Calculated properties

Crystal & Space group & Functional & Density of states within about 0.2 eV of the Fermi energy [states/eV per atom] & Spin polarization around the Fermi energy [%] & Largest on-site spin moment [Bohr magnetons] \\
\hline
PdCo$_2$Fe$_3$ & P$\bar{3}$m1 & revTPSS & 1.075 & -72.77 & 2.895 \\